DFT results

compound & space group & theory & net magnetization [μB/atom] & measured \\
\hline
As$_2$FeGaO$_6$ & R3, No. 146 & revPBE & 0.50 & - \\
Co & Im$\bar{3}$m, No. 229 & revPBE & 1.77 & saturation moment per atom 1.41 μB (bcc) \\
magnesium iron chromium oxide (Mg$_3$FeCr$_8$O$_{16}$) & Cm, No. 8 & PBE+U & 0.14 & - \\
chromium gallium arsenide (Cr$_2$GaAs) & P2$_1$, No. 4 & DFT-PBEsol & 0.27 & - \\